formula; case; functional; binding energy relative to the Fermi level [eV]; core-level binding energy shift [eV]; initial-state shift [eV]; final-state contribution to the core-level shift [eV]
orthorhombic perovskite SrNbO3; O 1s photoelectron line, reference: IrO2, in space group 136; r²SCAN; 531.09; 1.09; 0.50; 0.59